Simulation summary

At the r²SCAN+rVV10 level, one CH4 molecule in Si40O40N18C10H14 model of amorphous SiOCN with 11 at.% hydrogen (lowest-energy interstitial site of one cell, centre 2.76 Å from the nearest pristine host atom, shortest nonbonded contact H···H 2.24 Å, static configuration) (remark: the glass is a bond-switching model) shows a Bader charge of the molecule of 0.00 e, a longest bond length in the molecule of 1.094 Å, a largest displacement of an atom of the glass of 0.27 Å and a strain energy of the glass of 0.00 eV.